{"compound": "α-ZrSi", "space_group": "Pnma", "system": "neutral zirconium vacancy (VZr), Zr-rich limit, 32-atom supercell", "method": "PET-OMat-S (machine-learned potential)", "energy of formation [eV]": 3.69}
{"compound": "TaNb2Ru9", "space_group": "P4/mmm", "system": "neutral niobium vacancy (VNb), 24-atom supercell, referenced to the pure elements", "method": "revPBE", "remark": "doubtful: it includes the strain energy of another functional's geometry", "energy of formation [eV]": 4.05}
{"compound": "Sn2SeS3", "system": "neutral sulfur vacancy (VS) in a sheet, 36-atom supercell, referenced to the pure elements", "method": "r2SCAN meta-GGA", "remark": "doubtful: it includes the strain energy of another functional's geometry", "energy of formation [eV]": 1.89}
{"compound": "SrHfSe6", "system": "neutral hafnium-on-strontium antisite (HfSr) in a sheet, 32-atom supercell, referenced to the pure elements", "method": "PET-MAD-S 1.6 (machine-learned potential)", "energy of formation [eV]": 0.04}
{"compound": "MnCoNi6", "space_group": "P4/mmm", "system": "neutral nickel vacancy (VNi) (next to 4 Co and 8 Ni), 32-atom supercell, referenced to the pure elements", "method": "DFT (PBEsol)", "energy of formation [eV]": 1.84}
{"compound": "Ge7Sn", "space_group": "Pmn2_1", "system": "neutral germanium vacancy (VGe) (site 1 of 7), Ge-rich limit, 32-atom supercell", "method": "DFT-LDA", "remark": "doubtful: it includes the strain energy of another functional's geometry", "energy of formation [eV]": 1.89}
{"compound": "CdCu3O4", "space_group": "P3m1", "system": "neutral copper vacancy (VCu) (site 3 of 3), 32-atom supercell, referenced to the pure elements", "method": "DFT (PBE)", "energy of formation [eV]": 1.62}
{"compound": "TaSi3C4", "space_group": "P3m1", "system": "neutral silicon vacancy (VSi) (site 2 of 3), 32-atom supercell, referenced to the pure elements", "method": "PET-OMat-S (machine-learned potential)", "energy of formation [eV]": 5.36}
{"compound": "InGa3Te2S2", "space_group": "P3m1", "system": "neutral tellurium vacancy (VTe) (site 2 of 2), 32-atom supercell, referenced to the pure elements", "method": "PBE+D3(BJ)", "remark": "doubtful", "energy of formation [eV]": 2.18}
{"compound": "WMoSe4", "space_group": "P-6m2", "system": "neutral interstitial hydrogen atom (H_i), 24-atom supercell, referenced to the pure elements", "method": "DFT-LDA", "remark": "doubtful: it includes the strain energy of another functional's geometry", "energy of formation [eV]": 0.83}
{"compound": "fcc Al", "system": "neutral interstitial oxygen atom (O_i), 27-atom supercell, referenced to the pure elements", "method": "SevenNet-0 (machine-learned potential)", "energy of formation [eV]": -3.46}
{"compound": "HfSn3O8", "space_group": "Pmmm", "system": "neutral Sn vacancy (site 3 of 3), 24-atom cell, from the pure elements", "method": "DFT (PBE)", "remark": "doubtful: it includes the strain energy of another functional's geometry", "energy of formation [eV]": 11.48}
{"compound": "HfTi3O8", "space_group": "Pm", "system": "neutral oxygen vacancy (VO) (site 2 of 8), 24-atom supercell, referenced to the pure elements", "method": "DFT (PBE)", "energy of formation [eV]": 6.14}
{"compound": "GaAl5Sb6", "space_group": "Cm", "system": "neutral antimony vacancy (VSb) (site 2 of 6), 36-atom supercell, referenced to the pure elements", "method": "MACE-MPA-0 (machine-learned potential)", "energy of formation [eV]": 3.05}
{"compound": "BaAlGe", "space_group": "P-6m2", "system": "neutral Al vacancy, 24-atom cell, from the pure elements", "method": "r2SCAN meta-GGA", "energy of formation [eV]": 1.14}
{"compound": "InS", "space_group": "P-6m2", "system": "neutral indium vacancy (VIn) (site 1 of 2), In-rich chemical potentials, 32 atoms per supercell, biaxial ε∥ = +3% in (0001)", "method": "PBE+D3(BJ)", "energy of formation [eV]": 3.08}
{"compound": "YPtIn", "space_group": "P31m", "system": "neutral platinum vacancy (VPt) (next to 6 In and 3 Y), 27-atom supercell, referenced to the pure elements", "method": "MACE-MPA-0 (machine-learned potential)", "energy of formation [eV]": 2.06}
{"compound": "SnSi3Ge4", "space_group": "Cm", "system": "neutral germanium vacancy (VGe) (site 8 of 8), 48-atom supercell, referenced to the pure elements", "method": "vdW-DF-cx", "remark": "doubtful: it includes the strain energy of another functional's geometry", "energy of formation [eV]": 0.00}
{"compound": "HInO2", "space_group": "Pmn21", "system": "neutral In vacancy, 32-atom cell, from the pure elements", "method": "rSCAN", "remark": "doubtful: it includes the strain energy of another functional's geometry", "energy of formation [eV]": 9.65}
{"compound": "La3YO6", "space_group": "P3m1", "system": "neutral oxygen vacancy (VO) (site 4 of 6), 30-atom supercell, referenced to the pure elements", "method": "DFT-LDA", "remark": "doubtful: it includes the strain energy of another functional's geometry", "energy of formation [eV]": 6.94}
{"compound": "BaS2", "space_group": "C2/c", "system": "neutral O interstitial, 24-atom cell, S-rich", "method": "AM05", "remark": "doubtful: it includes the strain energy of another functional's geometry", "energy of formation [eV]": -1.26}
{"compound": "Ta2NbSi6", "space_group": "C222", "system": "neutral tantalum vacancy (VTa), 36-atom supercell, referenced to the pure elements", "method": "WC", "remark": "doubtful: it includes the strain energy of another functional's geometry", "energy of formation [eV]": 3.63}
{"compound": "VMo3N4", "space_group": "P-3m1", "system": "neutral Mo vacancy (site 1 of 2), 32-atom cell, from the pure elements", "method": "rSCAN", "remark": "doubtful: it includes the strain energy of another functional's geometry", "energy of formation [eV]": 1.72}
{"compound": "CdIn2Se4", "space_group": "P-42m", "system": "neutral Se vacancy, 28-atom cell, from the pure elements", "method": "r2SCAN meta-GGA", "energy of formation [eV]": 2.35}
{"compound": "GeBiSbTe4", "system": "neutral antimony vacancy (VSb) in a sheet, 28-atom supercell, referenced to the pure elements", "method": "SCAN", "remark": "doubtful: it includes the strain energy of another functional's geometry", "energy of formation [eV]": 1.01}
{"compound": "rutile MgF2", "space_group": "P42/mnm", "system": "neutral F vacancy, under +1.5% of biaxial strain in the (001) plane, 24-atom cell, Mg-rich", "method": "DFT (PBE)", "energy of formation [eV]": 1.47}
{"compound": "YGaSc4N6", "space_group": "P2/m", "system": "neutral nitrogen vacancy (VN) (site 2 of 4), 24-atom supercell, referenced to the pure elements", "method": "MACE-MPA-0 (machine-learned potential)", "energy of formation [eV]": 3.53}
{"compound": "NbP", "space_group": "I4_1md", "system": "neutral niobium vacancy (VNb), P-rich limit, 36-atom supercell", "method": "MACE-MPA-0 (machine-learned potential)", "energy of formation [eV]": 1.05}
{"compound": "GeSSe", "system": "neutral germanium vacancy (VGe) in a sheet, 48-atom supercell, referenced to the pure elements", "method": "DFT (PBE)", "energy of formation [eV]": 1.67}
{"compound": "CoNiSi4", "space_group": "Pmmn", "system": "neutral Co-on-Ni antisite, 24-atom cell, from the pure elements", "method": "DFT-LDA", "remark": "doubtful: it includes the strain energy of another functional's geometry", "energy of formation [eV]": -0.24}
{"compound": "Hf3Zr3C2N2", "space_group": "P1", "system": "neutral Zr vacancy (next to 3 C), 30-atom cell, from the pure elements", "method": "DFT-LDA", "energy of formation [eV]": 5.26}
{"compound": "FeTaO4", "space_group": "P2_1/c", "system": "neutral tantalum vacancy (VTa), 36-atom supercell, referenced to the pure elements", "method": "WC", "remark": "doubtful: it includes the strain energy of another functional's geometry", "energy of formation [eV]": 11.57}